| Formula | Space group | Case | Theory | Electron affinity χ [eV] |
|---|---|---|---|---|
| trigonal potassium hexafluoroiridate(IV) (K₂IrF₆) | P3̄m1, no. 164 | (101̄0)-oriented surface, KF-terminated, with 2 F beneath, from the bulk band edges | DFT (r2SCAN) | 4.54 |